First-principles data

| Formula | Symmetry | Case | Method | Remark | Result |
|---|---|---|---|---|---|
| Si-Ge bond breaking by OH⁻(aq) in SiGe modeled as a SiH(GeH3)2-GeH3 cluster | - | associative pathway, 3 additional explicit waters, etchant concentration 1 mol/L | LC-ωPBE-D3(BJ)/SMD//B3LYP-D4 | this method missed its lab check; the change with temperature is unreliable; ωB97M-V's barriers for Ge and SiGe are far above those from measured etch rates | log10 of the per-bond transition state theory rate in s⁻¹ at 80 °C in 1 M etchant 1.9 |
| the gas-phase dissociative electron attachment e⁻ + LuO → Lu + O⁻ | - | - | PBE0-D3(BJ)//ωB97X-D3(BJ) | not checked against measurements; includes a large, rough spin-orbit shift; an atom's spin-orbit lowering may be too small | thermodynamic energy threshold E_thr at 0 K 5.35 eV |
| an O vacancy in a stack of monoclinic HfO2(010) between TiN(001) electrodes | - | 4.3 Å from the electrode's outer plane at interface 1, in the monoclinic HfO2, at a site bonded to 3 Hf, 9.4×10¹³ per cm² | r2SCAN | one site in one model; not checked against measurements | formation energy at the Fermi energy of the electrode, using the O2 molecule as the chemical potential reference 6.23 eV; energy of O uptake by the electrode from this site onto an interior N site, the N relocating towards or into the interface (negative when downhill) 6.32 eV; gettering energy of this site's O at pre-existing N vacancies in the electrode (negative = favorable) 1.66 eV; energy to move O from this site to the nearer interface (negative if favorable) 0.11 eV |
| the product complex of the gas-phase ligand exchange SiCl4 + Al(CH3)3 → SiCl3CH3 + Al(CH3)2Cl | - | singlet | PW6B95-D3(BJ)//ωB97X-D3(BJ) | not checked against measurements | ΔH(298 K) relative to separated reactants -135.2 kJ/mol |
| bare W(110) vs. amorphous Si3N4, NH2 and NH densities 4.3 and 4.3 nm⁻² | - | initial uptake of tricarbonyl(cycloheptatriene)molybdenum after the inhibitor aniline (100 Pa; a layer with a one-molecule gap in each cell wherever it stays), p_precursor = 10 Pa | transition-state theory on rev-vdW-DF2//r2SCAN+rVV10 (no better than guessing on published processes) | this method missed its lab check on sticking probabilities; first steps on ideal surfaces, not a film's selectivity; one patch of a glass that a learned potential made; the slab has a lower form; this approach missed its lab check on selectivity; uptake on W(110) may be too high | orders of magnitude by which uptake on W(110) is faster than on Si3N4 at 150 °C 15.4; orders of magnitude by which uptake on W(110) is faster than on Si3N4 at 250 °C 13.5; orders of magnitude by which uptake on W(110) is faster than on Si3N4 at 350 °C 12.2 |
| NiSi(010) slab with one Zn atom substituted at the Ni site 5.0 Å below its Ni/Si-terminated surface | - | lattice parameters b < a < c | rev-vdW-DF2 | this method missed its lab check on pure metals | substitution energy of Zn for Ni relative to solid Zn and ferromagnetic bulk Ni 2.07 eV |
| (101)-oriented α-cristobalite SiO2 with 4.9 × 10¹⁴ surface Si-CH3 groups/cm² | - | reacted O2 (turned into CH3O2 (with CH3 from the slab, on Si)), surface coverage 0.61 nm⁻² | r2SCAN on r2SCAN+rVV10 geometries | other products may be lower | ΔE_vac relative to the adsorbate-free surface 0.01 eV |
| a free-standing (0001) film of 7 cation layers cut from wurtzite (P63mc) AlN | - | 2×2 cell, with 3 × (OH⁻ added on the positive face and H⁺ added on the negative face) per 33 Å² cell | PBEsol on r2SCAN+rVV10 geometries | not checked against measurements; sensitive to the arrangement of H | E_vac(P+ face) − E_vac(P− face) 1.82 eV |
| monoclinic (P21/c) Hf0.5Zr0.5O2 with Al on 3.12% of the cation sites and F on 1.56% of the anion sites | - | stress-free, one quasi-random Zr16Hf15AlO63F cell | PBEsol | not checked against measurements | energy relative to the polar orthorhombic Pca2_1 phase -54.5 meV per formula unit |
| gas-phase reaction SnCl3 → SnCl2 + Cl | - | - | PBE0-D3(BJ) | - | r(Sn-Cl), leaving ligand, reactant geometry 2.332 angstrom; total WMBO to the leaving ligand 0.89; relaxed bond force constant k_relaxed for the bond that dissociates 207 N/m; Σq_Bader over the atoms of the leaving ligand, reactant state -0.53 e; electronic bond dissociation energy without fragment relaxation 200 kJ/mol |
| PZT 50/50 | R3m, no. 160 | N at an interstitial site | r2SCAN with HSE06 band edges | a lower state may be missing; such peaks were too low in GaN | emission maximum assuming radiative electron capture by a center of charge 0 1.21 eV |
| CH3CCCCH3/NiAl(110) with mixed Al/Ni termination | - | - | r2SCAN+rVV10//rev-vdW-DF2 | the same calculation in rev-vdW-DF2 missed its lab check | reaction energy of formation from gaseous CH4 and gaseous H2 5.81 eV |